Calculated properties

## H2 on Si(111) terminated by one H atom per surface Si atom, molecular adsorbate, areal density 0.87 nm⁻²
RPBE-D3//r2SCAN+rVV10 results
remark: not checked against measurements
adsorption energy (negative if bound): -0.05 eV

## SiMe2(NMe2)2 adsorbed on amorphous SiO2 with 2.1 OSiMe3 and 2.1 OH per nm², molecular adsorbate, areal density 0.69 nm⁻²
ωB97M-V//r2SCAN+rVV10 results
remark: not checked against measurements; one small patch, and a learned potential made the glass; the surface is metastable, as it has a lower form
adsorption energy (negative if bound): -0.81 eV

## H2S precursor or reactant on an unpassivated β-Si3N4(10-10) surface, molecular adsorbate, areal density 0.76 nm⁻²
RPA+rSE@PBEsol//r2SCAN+rVV10 results
remark: not checked against measurements
adsorption energy (negative if bound): -1.06 eV

## SiBr(CH3)3 adsorbate on Mo(110)
optB88-vdW//rev-vdW-DF2 results
remark: the same calculation in rev-vdW-DF2 missed its lab check
adsorption energy (negative if bound): -0.88 eV
formation energy (against CH4(g), SiH4(g), HBr(g) and H2(g)): -1.23 eV

## BrF3 adsorbate on a hydroxylated α-Al2O3(0001) surface with a bridging OH coverage of 15.3 per nm², molecular adsorbate, areal density 0.73 nm⁻²
r2SCAN+rVV10 in VASP results
remark: not checked against measurements
adsorption energy (negative if bound): -1.54 eV

## O2/(2×2)-O/Ir(111) with a quarter monolayer of fcc-site O, molecular adsorbate, areal density 0.98 nm⁻²
r2SCAN+rVV10 results
remark: not checked against measurements
adsorption energy (negative if bound): -1.24 eV

## HNEtMe adsorbed on fluorinated monoclinic HfO2(-111), with 18.3 F per nm², coverage 0.76 per nm², intact
HSE06-D3//r2SCAN+rVV10 results
remark: not checked against measurements; the surface is metastable, as it has a lower form; a bond of the surface opens
adsorption energy (negative if bound): -1.50 eV

## adsorbed NH3 on Rh(111) with preadsorbed O at 9.9 atoms/nm², in-plane cell area 1.01 nm²
RPBE//rev-vdW-DF2 results
remark: the same calculation in rev-vdW-DF2 missed its lab check on clean surfaces; the layer rearranges into a higher form than its reference, and a lower one may exist; the search may have missed a lower arrangement of the layer
adsorption energy (negative if bound): -0.54 eV
change in adsorption energy from the clean surface (positive if weaker): 0.05 eV

## Si(nPr)Cl3 adsorbed on hydroxylated monoclinic ZrO2(-111), with 4.5 bridging OH per nm², molecular adsorbate, areal density 0.75 nm⁻²
ωB97M-V//r2SCAN+rVV10 results
remark: not checked against measurements; partly dissociated, with a bond stretched by over 18%; at best metastable, as a reacted form is lower in r2SCAN+rVV10; a bond of the surface opens
adsorption energy (negative if bound): -2.20 eV

## RuO4 adsorbed on Al-terminated RuAl(100) precovered with 2.8 CH3CH(CH2)CH3 per nm², 1.07 nm² cell
rev-vdW-DF2 results
remark: this method missed its lab check on clean surfaces; the surface itself rearranges; the layer rearranges into a higher form than its reference, and a lower one may exist
adsorption energy (negative if bound): -7.40 eV
change in adsorption energy from the clean surface (positive if weaker): 0.48 eV

## SiH2Br2 adsorbed on Si-terminated tetragonal WSi2(112)
optB88-vdW//rev-vdW-DF2 results
remark: the same calculation in rev-vdW-DF2 missed its lab check
adsorption energy (negative if bound): -0.54 eV
formation energy (against HBr(g), SiH4(g) and H2(g)): -2.11 eV

## AlH2F on Al/Rh-terminated RhAl(110)
rev-vdW-DF2 results
remark: this method missed its lab check
adsorption energy (negative if bound): -3.07 eV
formation energy (against Al(s), HF(g) and H2(g)): -3.51 eV

## CF4 adsorbed on W(110), with half a layer of O in threefold hollows (2×1), coverage 0.88 per nm², intact
rev-vdW-DF2 results
remark: not checked against measurements
adsorption energy (negative if bound): -0.17 eV

## atomic Cl adsorbed on Si-terminated Mo3Si(110)
rev-vdW-DF2 results
remark: this method missed its lab check
adsorption energy (negative if bound): -3.34 eV
formation energy (against HCl(g) and H2(g)): -1.07 eV

## AlMe2(OiPr) adsorbed on Ru(0001), with a full layer of H in fcc hollows, molecular adsorbate, areal density 0.99 nm⁻²
rev-vdW-DF2 results
remark: not checked against measurements; counts from the monomer, though the vapour can be largely dimers; at best metastable, as a reacted form is lower in r2SCAN+rVV10
adsorption energy (negative if bound): -0.67 eV

## C2H4 on Al-terminated θ-CuAl2(001)
RPBE//rev-vdW-DF2 results
remark: the same calculation in rev-vdW-DF2 missed its lab check
adsorption energy (negative if bound): -0.69 eV
formation energy (against CH4(g) and H2(g)): 1.74 eV